At the DFT (PBEsol) level, BaSr2Ti3O9 (space group P4/mmm) (+1% biaxial strain in the (100) plane) shows an energy relative to the unstrained cell of 2.467 meV/atom and a mean in-plane stress, positive in tension of 3.558 GPa.
At the DFT (r2SCAN) level, ScBN2 (space group C2/m, monoclinic) (uniaxial strain ε = -2% along [100]) shows an energy relative to the unstrained cell of 4.339 meV/atom and a uniaxial stress, positive in tension of -7.423 GPa.
According to DFT (PBEsol), β-cristobalite SiO2 (space group I-42d) (-1.2% biaxial strain in the (100) plane) has an energy relative to the unstrained cell of 1.589 meV/atom and a mean in-plane stress, positive in tension of -1.142 GPa.
At the DFT (PBEsol) level, chalcopyrite AgInS2 (uniaxial strain ε = -1% along [110]) shows an energy relative to the unstrained cell of 0.398 meV/atom and a uniaxial stress, positive in tension of -0.480 GPa.
According to SevenNet-0 (machine-learned potential), Ti6O (space group P-31c, trigonal) ((0001) plane strained biaxially by +2%, remaining dimensions unchanged) has an energy relative to the unstrained cell of 9.360 meV/atom and a mean in-plane stress, positive in tension of 4.762 GPa.
According to DFT (PBEsol), CrCo2PdN (space group P4/mmm, tetragonal) (uniaxial strain ε = +0.8% along [001]) (remark: doubtful: two programs disagree under PBEsol) has an energy relative to the unstrained cell of 0.861 meV/atom and a uniaxial stress, positive in tension of 3.116 GPa.
According to PET-OMat-S (machine-learned potential), Ni5Al6 (space group Immm, orthorhombic) (+1% biaxial strain parallel to (001)) has an energy relative to the unstrained cell of 2.163 meV/atom and a mean in-plane stress, positive in tension of 2.623 GPa.
At the PET-OMat-S (machine-learned potential) level, Cu2HgSnS3Te (space group Cm, monoclinic) (sheared by +5.4% between the [001] and [010] axes) shows an energy relative to the unstrained cell of 5.195 meV/atom and a shear stress of 1.281 GPa.
At the DFT (r2SCAN) level, Cs2PtI6 (space group Fm-3m, cubic) (-0.75% biaxial strain parallel to (111)) shows an energy relative to the unstrained cell of 0.418 meV/atom and a mean in-plane stress, positive in tension of -0.186 GPa.
According to MACE-MPA-0 (machine-learned potential), Pt2Cu3Al5 (space group P4/mmm, tetragonal) (uniaxial strain ε = +1.2% along [110]) has an energy relative to the unstrained cell of 0.648 meV/atom and a uniaxial stress, positive in tension of 1.240 GPa.
At the DFT (r2SCAN) level, CaFeNiSi2 (space group I-4m2, tetragonal) (-1% biaxial strain parallel to (001)) shows an energy relative to the unstrained cell of 2.582 meV/atom and a mean in-plane stress, positive in tension of -2.765 GPa.
At the rev-vdW-DF2 level, V2CAs2 (space group R-3m, rhombohedral) (+0.75% biaxial strain parallel to (0001)) shows an energy relative to the unstrained cell of 1.372 meV/atom and a mean in-plane stress, positive in tension of 2.072 GPa.
At the rigid-ion Morse (force field) level, ordered Ge0.5Si0.5O2 (space group P-421m, tetragonal) (-0.8% biaxial strain parallel to (001)) shows an energy relative to the unstrained cell of 1.671 meV/atom and a mean in-plane stress, positive in tension of -3.858 GPa.
According to DFT (r2SCAN), 2H-CuAlO2 (space group P63/mmc, hexagonal) ((10-10) plane strained biaxially by +1.5%, remaining dimensions unchanged) has an energy relative to the unstrained cell of 6.970 meV/atom and a mean in-plane stress, positive in tension of 7.644 GPa.
According to DFT (PBEsol), CaPb3 (space group Pm-3m, cubic) (-2% biaxial strain parallel to (001)) has an energy relative to the unstrained cell of 3.789 meV/atom and a mean in-plane stress, positive in tension of -1.092 GPa.
At the MACE-MPA-0+D3(BJ) (machine-learned potential) level, Sr4Te3 (space group R-3m, rhombohedral) (uniaxial strain ε = -1.6% along [1-100]) shows an energy relative to the unstrained cell of 0.965 meV/atom and a uniaxial stress, positive in tension of -0.475 GPa.